DFT results

[PET-MAD-S 1.6 (machine-learned potential)] Au3Mg2Cu2 (space group I4mm) (remark: doubtful: the cell and its end members may not have kept one structure): alloy formation enthalpy from the I4/mmm parent compounds Au₃Mg₄ and Au₃Cu₄ = -38.62 meV/atom